Task: estimate the Boltzmann equation in r2SCAN+rVV10 result for TbSBr (P21/c).
Answer: share of the lattice thermal conductivity that is tunnelling between modes at 300 K by the Boltzmann equation in r2SCAN 7.00 %, ratio of the lattice thermal conductivity in r2SCAN with dispersion forces at 300 K in the best direction to that in the worst 1.69, lattice thermal conductivity in r2SCAN with dispersion forces at 300 K in the worst direction 1.61 W/(m K), mean width of the phonons, as a share of their frequency, in r2SCAN with dispersion forces at 300 K 2.0 % and mean lattice thermal conductivity at 300 K by the Boltzmann equation in r2SCAN 2.25 W/(m K)

Task: estimate the r²SCAN result for CsCu3TiSe4 (P21/m).
Answer: formation energy -0.88 eV per atom

Task: estimate the r2SCAN+rVV10 result for a (111)-oriented surface of Cs2WO4 (cesium tungstate) (Pnma).
Answer: surface energy 0.34 J/m²

Q: What does r²SCAN give for Cr5Ga (Cmmm)?
A: The width of the hyperbolic range of photon energy is 0.00 eV, the chroma C* is 2, the lightness L* is 75, the redness a* is 2, the yellowness b* is -1 and the share of sunlight that a flat surface absorbs is 46 %.

Task: estimate the a learned potential, in random cells that it relaxed and DFT didn't result for Ti5TaN6 (C2/m) (pair: Ta Ti).
Answer: ordering energy by a learned potential, in cells that it relaxed and DFT didn't 6 meV per atom

Q: What does r²SCAN give for Mg2PbN (P63/mmc)?
A: The formation energy is -0.56 eV per atom.

Q: What does Ziman's formula (on r2SCAN's electron-phonon coupling, with PBEsol's spin-orbit correction) give for PdPtTe3 (R-3m)?
A: The rise of the phonon-limited resistivity with temperature at 300 K in r2SCAN, with any correction for spin-orbit coupling is 0.346 % per K.

Q: What does r²SCAN give for Mg2Ni4C (I41/amd)?
A: The shear modulus is 70 GPa and the Young's modulus is 181 GPa.

Q: What does r2SCAN+rVV10 give for ScSb3S6 (R-3)?
A: The density is 3.89 g/cm³, the energy above competing phases is 80 meV/atom and the cohesive energy is 3.80 eV/atom.

Task: estimate the GGA-PBEsol result for Sc2ZnN (P63/mmc) (wavelength: 633, thickness: 10).
Answer: least plasma energy over polarisations 2.28 eV, ratio of the second-greatest to the greatest of the three principal plasma energies 1, width of the clear window above the lowest plasmon 0.00 eV, reflectance at 633 nm 38 %, plasmonic quality −ε1/ε2 at 633 nm 0.01 and lightness L* 67

Task: estimate the r2SCAN+rVV10 result for BaPd3Sb2 (C2/m).
Answer: volume 23.0 Å³ per atom

Task: estimate the rev-vdW-DF2 result for ZrBi (Cmcm).
Answer: calculated band gap 0.00 eV